Gd2RhPt (space group Fm-3m); r²SCAN; energy of formation -0.98 eV per atom